When Ni4Pd4Fe [I4/mmm, No. 139] is calculated with PET-OMat-S (machine-learned potential), the enthalpy of formation is -0.01 eV/atom.